Computed values

oxygen-vacancy–fluorine complex near the interface of an amorphous La2O3 film on amorphous SiO2, within non-crystalline SiO2, 0.3 Å from interface no. 1
functional: HSE06
remark: one site in one model; not checked against measurements
binding energy relative to interstitial F 4.8 Å into amorphous SiO2, bound positive, Fermi level at the amorphous La2O3 valence band edge: 3.41 eV
energy to release F to an interstitial site 4.8 Å into amorphous SiO2, Fermi level at mid-gap of amorphous La2O3: 3.41 eV